DFT results

crystal & case & theory & Wiberg bond order from Rh to ammonia & Wiberg bond order from Rh to hydroxide & lowest Wiberg bond order from Rh to water & highest Wiberg bond order from Rh to water \\
\hline
[Rh(NH$_{3}$)(OH)(H$_{2}$O)$_{4}$]²⁺ dissolved in water & six-coordinate octahedral, total spin 0 & ωB97M-V/SMD//B3LYP-D4 with no outer waters & 0.52 & 0.60 & 0.24 & 0.34 \\